Computed values

With r2SCAN, we obtain for CoZn₆ (Fm3̄m) a magnetic moment on the cobalt atom of 1.19 μ_B.